Simulation summary

the HfSe (11-20) surface (P-6m2, no. 187) (7.0 Å film) was studied in DFT-LDA (remark: doubtful), where its density of states within about 0.2 eV of the Fermi level equals 0.508 states/eV per atom. TaNb2C3 (Immm, no. 71) was studied in GGA-PBEsol, where its mean distance from Nb to its 6 nearest neighbours equals 2.228 Å. The (001) surface of orthorhombic CaCl2 (Pnnm) (4.1 Å film) was studied in optB88-vdW, where its surface energy equals 0.4 J/m². Within GGA-PBEsol, C substituting for N (site 3 of 3) in Hf3Zr2N5 (Immm) (10% C) (remark: doubtful: the k-mesh, or the interpolation on it, may be too coarse) is found to have a density of states within about 0.4 eV of the Fermi level of 0.283 states/eV per atom.